Computed values

- monoclinic HgCdPCl$_{2}$ [C2/m, monoclinic]: r2SCAN + spin-orbit coupling spin-orbit-induced spin splitting in the valence band 0.00 meV, VB spin-splitting coefficient α 0.00 eV Å, spin-orbit-induced spin splitting in the conduction band 0.00 meV, k-linear conduction-band spin-splitting coefficient 0.00 eV Å
- TiNbSnN [P-6m2]: r2SCAN real permittivity ε′ at 633 nm -4.1, imaginary part of the dielectric constant at a wavelength of 633 nm 16
- C8H12N6NiO6 [P21/c]: r2SCAN+rVV10 principal component of the electric field gradient at the nickel site -4.12 ×10²¹ V/m², EFG asymmetry parameter η at the Ni site 0.05, absolute value of the nuclear quadrupole coupling constant of nickel 16.1 MHz, highest NQR transition frequency for Ni 8.06 MHz
- rhombohedral TiZn$_{6}$ intermetallic [R$\bar{3}$m, rhombohedral]: r2SCAN ρλ figure of merit along the worst transport axis 14.8 ×10⁻¹⁶ Ω m²